First-principles data

Calculations on YPdCuGe2 (space group I-4m2) with r²SCAN yield a reflectance (450 nm) of 43 %, a reflectance (550 nm) of 46 %, a reflectance (633 nm) of 50 % and a reflectance (650 nm) of 50 %. Calculations on Sr2AuAl6Si4 (space group R-3m, #166) with r²SCAN yield a reflectance (450 nm) of 47 %, a reflectance (550 nm) of 43 %, a reflectance (633 nm) of 40 % and a reflectance (650 nm) of 40 %. With r²SCAN, we obtain for LaIr2B2N (space group I4/mmm, #139) a reflectance (450 nm) of 46 %, a reflectance (550 nm) of 42 %, a reflectance (633 nm) of 43 % and a reflectance (650 nm) of 43 %. Calculations on Ti2NiIrCu2Ga2 (space group P-4m2) with r²SCAN yield a reflectance (450 nm) of 44 %, a reflectance (550 nm) of 49 %, a reflectance (633 nm) of 52 % and a reflectance (650 nm) of 52 %. Calculations on Y2Fe2Al (space group P4/mbm) with r²SCAN yield a reflectance (450 nm) of 55 %, a reflectance (550 nm) of 55 %, a reflectance (633 nm) of 54 % and a reflectance (650 nm) of 54 %. Calculations on BaAg4In6 (space group P-6m2, #187) with r²SCAN yield a reflectance (450 nm) of 72 %, a reflectance (550 nm) of 75 %, a reflectance (633 nm) of 73 % and a reflectance (650 nm) of 72 %. With r²SCAN, we obtain for CaAu (space group Pnma, #62) a reflectance (450 nm) of 37 %, a reflectance (550 nm) of 48 %, a reflectance (633 nm) of 66 % and a reflectance (650 nm) of 67 %. Calculations on Li4Ga (space group R-3m, #166) with r²SCAN yield a reflectance (450 nm) of 37 %, a reflectance (550 nm) of 73 %, a reflectance (633 nm) of 81 % and a reflectance (650 nm) of 82 %. With r²SCAN, we obtain for La3MgNi3 (space group Cmcm) a reflectance (450 nm) of 58 %, a reflectance (550 nm) of 58 %, a reflectance (633 nm) of 56 % and a reflectance (650 nm) of 56 %. Calculations on KScCu2P2 (space group P-3m1) with r²SCAN yield a reflectance (450 nm) of 36 %, a reflectance (550 nm) of 45 %, a reflectance (633 nm) of 47 % and a reflectance (650 nm) of 45 %. With r²SCAN, we obtain for TiV2Sn (space group P4_2/mmc, #131) a reflectance (450 nm) of 50 %, a reflectance (550 nm) of 54 %, a reflectance (633 nm) of 54 % and a reflectance (650 nm) of 53 %. With r²SCAN, we obtain for MgNbPd6 (space group P4/mmm) a reflectance (450 nm) of 62 %, a reflectance (550 nm) of 63 %, a reflectance (633 nm) of 63 % and a reflectance (650 nm) of 63 %. With r²SCAN, we obtain for TaIr5Ga4 (space group P4/mmm, #123) a reflectance (450 nm) of 46 %, a reflectance (550 nm) of 47 %, a reflectance (633 nm) of 50 % and a reflectance (650 nm) of 53 %. With r²SCAN, we obtain for Ca3RhC4 (space group C2/m, #12) a reflectance (450 nm) of 34 %, a reflectance (550 nm) of 27 %, a reflectance (633 nm) of 31 % and a reflectance (650 nm) of 33 %. With r²SCAN, we obtain for SrNiSn3 (space group I4mm) a reflectance (450 nm) of 56 %, a reflectance (550 nm) of 62 %, a reflectance (633 nm) of 60 % and a reflectance (650 nm) of 60 %. With r²SCAN, we obtain for PrCd2 (space group P6/mmm, #191) a reflectance (450 nm) of 51 %, a reflectance (550 nm) of 50 %, a reflectance (633 nm) of 55 % and a reflectance (650 nm) of 56 %. With r²SCAN, we obtain for Hf4AgZn (space group P4/mmm, #123) a reflectance (450 nm) of 55 %, a reflectance (550 nm) of 50 %, a reflectance (633 nm) of 53 % and a reflectance (650 nm) of 54 %. Calculations on Sr2LaPd9 (space group P6_3/mmc, #194) with r²SCAN yield a reflectance (450 nm) of 53 %, a reflectance (550 nm) of 55 %, a reflectance (633 nm) of 56 % and a reflectance (650 nm) of 57 %. Calculations on IrAuSb4 (space group P2_1/c, #14) with r²SCAN yield a reflectance (450 nm) of 54 %, a reflectance (550 nm) of 58 %, a reflectance (633 nm) of 59 % and a reflectance (650 nm) of 59 %. Calculations on Ca3AgZn (space group P2_1/m, #11) with r²SCAN yield a reflectance (450 nm) of 66 %, a reflectance (550 nm) of 75 %, a reflectance (633 nm) of 75 % and a reflectance (650 nm) of 76 %. With r²SCAN, we obtain for Mg6Pd2Sn (space group Immm, #71) a reflectance (450 nm) of 68 %, a reflectance (550 nm) of 73 %, a reflectance (633 nm) of 74 % and a reflectance (650 nm) of 74 %. Calculations on ScHfZr4 (space group Immm, #71) with r²SCAN yield a reflectance (450 nm) of 58 %, a reflectance (550 nm) of 54 %, a reflectance (633 nm) of 53 % and a reflectance (650 nm) of 53 %. Calculations on Ti4MoC4 (space group I4/m, #87) with r²SCAN yield a reflectance (450 nm) of 45 %, a reflectance (550 nm) of 47 %, a reflectance (633 nm) of 48 % and a reflectance (650 nm) of 49 %. Calculations on ScIrZn (space group P-62m, #189) with r²SCAN yield a reflectance (450 nm) of 53 %, a reflectance (550 nm) of 43 %, a reflectance (633 nm) of 53 % and a reflectance (650 nm) of 59 %.